formula	space group	method	calculated E_gap [eV]
tetragonal intermetallic Nb8Mn	I4/mmm, #139	DFT (r2SCAN)	0.00
Mg14InAl	P4/mmm	DFT (r2SCAN)	0.00
orthorhombic intermetallic Pt3Zn2Al	Cmmm, #65	DFT (r2SCAN)	0.00
monoclinic Ag2Mo3O9(SeO3)	P21/c, #14	hybrid DFT (HSE06)	2.74